Simulation summary

- CrNi(100) surface [P4/mmm]: r2SCAN E_surf 2.57 J m⁻²
- Ni2Ir2Pt(107) surface [I4/mmm], spin-paired calculation: PBEsol E_surf 2.50 J m⁻²
- Zr3TiN4 [R-3m]: r2SCAN cell volume per atom 11.4 Å3/atom
- Ca2LaIr [Pnma]: r2SCAN cell volume per atom 30.7 Å3/atom
- GdNbO3 [P21]: r2SCAN largest atomic magnetic moment 6.84 μ_B, magnetic polarization J 0.00 T, energy of the lowest non-ferromagnetic order relative to the ferromagnetic state -4.2 meV per magnetic atom
- copper iron selenide [P-4m2]: r2SCAN bulk modulus B0 71 GPa
- GaGe4As [P3m1]: r²SCAN+rVV10 density 5.32 g/cc, energy relative to competing phases 29 meV atom⁻¹, cohesive energy (E_coh) 3.84 eV per atom
- Ba2YbAl2O6 [R-3m]: HSE06 calculated minimum direct band gap 0.86 eV
- HfSnO4 [P21212]: r2SCAN density 8.29 g/cc, energy relative to competing phases 37 meV atom⁻¹, cohesive energy (E_coh) 6.30 eV per atom
- Bi12TiO20 [I23]: r2SCAN calculated Kane energy at the minimum direct band gap 0.03 eV
- BiWSbO6 [Pca21]: r²SCAN+rVV10 density 8.38 g/cc, energy relative to competing phases 11 meV atom⁻¹, cohesive energy (E_coh) 5.30 eV per atom
- Y3Zr9Pt9Au3Sb16 [R3]: r2SCAN density 10.23 g/cc, energy relative to competing phases 71 meV atom⁻¹, cohesive energy (E_coh) 5.03 eV per atom
- Sc2CuZn [Fm-3m]: r²SCAN+rVV10 cell volume per atom 17.5 Å3/atom
- Hf4Zr6Rh9AuPb2Bi8 [P-4], temperature: 900, bands: hse06, carriers: electrons, doping: 19: AMSET without the carriers' screening of phonons (r²SCAN's bands fitted to HSE06's, with spin-orbit coupling) electron mobility at 900 K (AMSET) 10 cm² V⁻¹ s⁻¹, electron mobility μe at 900 K along the second-highest-mobility axis (AMSET) 10 cm² V⁻¹ s⁻¹, relative contribution of polar optical phonons to electron scattering in the pure crystal at 900 K 94 %, polar optical phonon scattering rate of electrons in the pure crystal at 900 K 93.8 per ps, electron mobility at n = 10¹⁹ cm⁻³ and 900 K (AMSET) 9 cm² V⁻¹ s⁻¹, AMSET n-type conductivity at 900 K for n = 10¹⁹ cm⁻³ 15 S/cm
- LaFe3IrSb12(12-32) surface [R-3], spin-paired calculation: r2SCAN vacuum work function 4.24 eV
- BaTeO3 [R3m]: r2SCAN static relative permittivity 19.1; vs lab value: BaTeO3 (phase not stated): static permittivity 10 (ceramic, microwave frequency)
- Li10Au3Zn4GaAl2As10 [C2]: HSE06 formation energy from the elements -0.58 eV per atom
- Ca6CuSn2N [Fm-3m]: r2SCAN density 3.48 g/cc, energy relative to competing phases 133 meV atom⁻¹, cohesive energy (E_coh) 3.43 eV per atom
- Li3Cu3Ta2Te8 [R3m]: r2SCAN net spin moment 0.00 μ_B/atom
- MgV2Pt3Ge3 [Imm2]: SCAN calculated minimum direct band gap 0.78 eV
- Mg4RhCu6P6 [Im-3m]: PBEsol G 47 GPa, Young's modulus 125 GPa
- corundum-type indium sulfide: r2SCAN lattice thermal conductivity along the most conductive direction at 300 K (BTE, r2SCAN) 4.45 W/mK
- MgS2 [Pa-3]: r2SCAN cell volume per atom 19.0 Å3/atom
- Na2PtIn [F-43m]: r²SCAN, for the best-conducting or the mean polarisation (remark: above a zero of ε1 at 3.42 eV that is too damped to count) energy of the first plasmon for the polarisation of highest conductivity or averaged over polarisations 6.03 eV
- Ga4SnO8 [C2/m]: derived from AMSET without the carriers' screening of phonons (r²SCAN's bands fitted to HSE06's, with spin-orbit coupling), and from the phonons' Boltzmann equation (r²SCAN) ZT_max (n-type, T = 900 K, κph scaled from 300 K) 0.050
- MnCoSn(011) surface [Cmcm]: r2SCAN E_surf 1.25 J m⁻²
- KLiLu2O4(11-20) surface [R3m]: r2SCAN E_surf 1.26 J m⁻²
- CaRhIr [Imma]: r2SCAN formation energy from the elements -0.49 eV per atom
- Mg5In6 [C2/m]: r2SCAN r2SCAN square-wire resistivity ρ (w = 8 nm, T = 300 K, any SOC correction included) 14.8 μΩ cm, Drude relaxation time at 300 K 9.4 fs, r2SCAN Ziman electron-phonon resistivity at 77 K, SOC-corrected where applicable 1.71 μΩ cm, plasma energy ħω_p (r2SCAN) 7.85 eV, (1/ρ)(dρ/dT) of the phonon-limited resistivity at 300 K in r2SCAN with any SOC correction 0.347 % per K, ρ_max/ρ_min over directions (r2SCAN, SOC-corrected where applicable) 1.37
- InSnBi [P63/mmc], (10-12) surface: r²SCAN+rVV10 E_surf 0.49 J m⁻²
- Zn(OH)2·H2O [P31c]: r2SCAN bulk modulus B0 30 GPa
- V2Te2O7F2 [P-1]: r²SCAN+U+rVV10 formation energy from the elements -1.99 eV per atom